First-principles data

1. PtMgY₂O₆ (R3): r²SCAN average Y Bader charge 2.24 e, average Mg Bader charge 1.76 e, average Pt Bader charge 1.55 e, average O Bader charge -1.30 e
2. Mn₂VNb (Fm3̄m): r²SCAN Nb 4d PDOS at E_F (states/eV/Nb atom) 0.54, V 3d PDOS at E_F (states/eV/V atom) 0.37, Mn 3d PDOS at E_F (states/eV/Mn atom) 0.51
3. Zn₆IrRhSr₂ (R3̄m): r²SCAN average Sr Bader charge 1.44 e, average Rh Bader charge -1.15 e, average Ir Bader charge -1.51 e, average Zn Bader charge -0.04 e
4. Ra2AcOsO6 (Fm-3m): r²SCAN average Ra Bader charge 1.61 e, average Ac Bader charge 2.19 e, average Os Bader charge 2.36 e, average O Bader charge -1.30 e
5. SrCaGa (Pnma): r²SCAN Sr 4d PDOS at E_F (states/eV/Sr atom) 0.58, Ca 3d PDOS at E_F (states/eV/Ca atom) 0.41, Ga 4s PDOS at E_F (states/eV/Ga atom) 0.037, Ga 4p PDOS at E_F (states/eV/Ga atom) 0.54
6. Ni2Pt (Cmcm): r²SCAN (remark: metallic, and in good metals electrons carry most of the heat) PBEsol Wiedemann-Franz electronic thermal conductivity κ_el at room temperature 170 W m⁻¹ K⁻¹, B/G 2.48, longitudinal wave speed c_L 5.00 km/s, transverse elastic wave velocity v_t 2.56 km/s, Debye velocity 2.87 km/s, Debye temperature T_D 370 K, glass limit of κ_lat 1.1 W m⁻¹ K⁻¹
7. Ba3IrC4 (C2/m): r²SCAN shear modulus μ 16.9 GPa, modulus of elasticity in tension 45.5 GPa, Poisson's ratio (μ) 0.34, mass density 6.17 g/cc, bulk modulus of elasticity 46.4 GPa, Ranganathan–Ostoja-Starzewski anisotropy index 6.0
8. Hf4PdC3 (R-3m): r²SCAN average Hf Bader charge 1.91 e, average Pd Bader charge -1.28 e, average C Bader charge -2.12 e
9. Ni₄Zr₃ (R3̄): r²SCAN electronic density of states at the Fermi level N(E_F) 0.56 per eV per atom
10. Fe₂TaHf (P4/mmm): r²SCAN nearest-neighbour Hf–Fe distance 2.68 angstrom, nearest-neighbour Ta–Fe distance 2.68 angstrom
11. Pu₂PaMnO₈ (P1̄): r²SCAN CBM effective mass 12.00 mₑ
12. GaFrH₃ (C2/m): r²SCAN electron density-of-states effective mass 0.64 mₑ, electron effective density of states (Nc) at room temperature 1.3e+19 cm^-3, energy separation to the next conduction band 1.10 eV, hole effective mass m_p* 2.6 mₑ, m*_DOS,h 3.3 mₑ, N_v at room temperature 1.5e+20 cm^-3